- monoclinic lithium niobium oxide (LiNb7O12) (space group #14): r2SCAN net moment 0.00 μB/atom
- Tl2ZnSnTe4 (space group I-42m): r²SCAN+rVV10 net moment 0.00 μB/atom
- trigonal sodium niobium telluride (NaNb2Te4) (space group #156): r²SCAN+rVV10 (remark: the magnetic order is undecided) net moment 0.05 μB/atom
- trigonal BiO6SbSr (space group #149): r2SCAN net moment 0.00 μB/atom
- tetragonal indium tin telluride (In2SnTe) (space group #122): HSE06+D3 net moment 0.00 μB/atom
- BaGaGe (space group P-6m2): r2SCAN net moment 0.00 μB/atom
- rock-salt OSr: HSE06 net moment 0.00 μB/atom
- tetragonal La2Ni2In intermetallic (space group #127): r²SCAN+rVV10 net moment 0.00 μB/atom
- Cs3Ag3Bi2 (space group R-3m): r2SCAN net moment 0.00 μB/atom
- monoclinic niobium tungsten oxide (NbWO5) (space group #15): r²SCAN+U net moment 0.00 μB/atom
- monoclinic manganese nickel aluminum antimonide (Mn8Ni9Al18Sb) (space group #12): r2SCAN (remark: the magnetic order is undecided) net moment 0.67 μB/atom
- triclinic As12Ge8P4PtZn7 (space group #1): r2SCAN net moment 0.00 μB/atom